Simulation summary

evGW@r2SCAN gives C10H10Cl2CdN6O2 in P-1, No. 2 a calculated smallest direct gap of 6.346 eV.

HSE03 predicts that Hf2Mo3 in R-3m, No. 166 has a density of states within about 0.2 eV of the Fermi level of 0.790 states/eV per atom.

PET-OMat-S (machine-learned potential) predicts that Pt4GeSe5 in R-3m has an elastic constant C44 of 58.68 GPa, a Poisson's ratio (Hill average) of 0.374, a longitudinal speed of sound in a polycrystal of 3.663 km/s, a transverse speed of sound in a polycrystal of 1.642 km/s and an elastic Debye temperature of 206.4 K.

HSE06 hybrid DFT gives AuSn4InSb4 in P2 (at 6 GPa) a density of states within about 0.2 eV of the Fermi level of 0.408 states/eV per atom.

MACE-MPA-0+D3(BJ) (machine-learned potential) gives Sb6S2Te7 in C2/m, No. 12 a formation energy of -0.17 eV per atom.

DFT-LDA predicts that BaGaSiF in P4/nmm, No. 129 has a volume of 20.5 Å³ per atom.

TM gives Li3MoO3H3 in R3, No. 146 (remark: doubtful: it includes the strain energy of another functional's geometry) a formation energy of -1.22 eV per atom.

Experiment gives unstrained S (Fddd) a band gap of 2.5 eV. rev-vdW-DF2 gives sulfur in P3221, No. 154 (+4.5% biaxial strain in the (11-20) plane, other dimensions held) (remark: doubtful: it relaxed to a cell whose proportions differ from the given one's by over 8%) a calculated band gap of 1.39 eV.